Q: What does ωB97M-V/SMD//B3LYP-D4 give for the second transition state in the aqueous cleavage of the Ge-Ge bond of GeH2(OH)-GeH3 (a cluster model of germanium) by OH⁻ with N(CH3)4⁺ (3 further explicit waters, etchant at 1 mol/L, its parts already together, associative path; at this point: Ge-Ge breaks)?
A: The Wiberg bond order (WBO) of the germanium–germanium bond to the leaving group is 0.23, the IAO atomic charge at the Ge centre is 1.10 e and the q_IAO(leaving Ge) is -0.36 e.

Q: What does ωB97M-V/SMD//B3LYP-D4 give for the first transition state in the aqueous cleavage of the Ge-Ge bond of GeH-Ge at a corner of a ten-atom cage cut from germanium and capped with H, as on a (111) face (a cluster model of germanium) by HF (3 further explicit waters, etchant at 1 mol/L, dissociative path; at this point: Ge-Ge breaks and H transfer)?
A: The Wiberg bond order (WBO) of the germanium–germanium bond to the leaving group is 0.49, the IAO atomic charge at the Ge centre is 0.14 e and the q_IAO(leaving Ge) is 0.31 e.

Task: estimate the ωB97M-V/SMD//B3LYP-D4 result for the second intermediate in the aqueous oxidation of the Ge-Ge bond of GeH2(OH)-GeH3 (a cluster model of germanium) by H2O2 with HCl (3 further explicit waters, etchant at 1 mol/L, its parts already together, multistep oxidation; at this point: adduct).
Answer: Wiberg bond order (WBO) of the germanium–germanium bond to the leaving group 0.97, IAO atomic charge at the Ge centre 0.65 e and q_IAO(leaving Ge) 0.26 e

Task: estimate the ωB97M-V/SMD//B3LYP-D4 result for TS2 of the OH⁻-mediated Ge-Ge bond cleavage in water for the germanium model cluster Ge(GeH₃)(OH)₂-GeH₃ (1 further explicit water, etchant at 1 mol/L, associative path; at this point: Ge-Ge breaks).
Answer: Wiberg bond order (WBO) of the germanium–germanium bond to the leaving group 0.20, IAO atomic charge at the Ge centre 1.28 e and q_IAO(leaving Ge) -0.36 e

Q: What does ωB97M-V/SMD//B3LYP-D4 give for the intermediate in the aqueous oxidation of the Ge-Ge bond of Ge(GeH3)(OH)F-GeH3 (a cluster model of germanium) by H2O2 (3 further explicit waters, etchant at 1 mol/L, multistep oxidation; at this point: adduct)?
A: The Wiberg bond order (WBO) of the germanium–germanium bond to the leaving group is 0.91, the IAO atomic charge at the Ge centre is 0.96 e and the q_IAO(leaving Ge) is 0.24 e.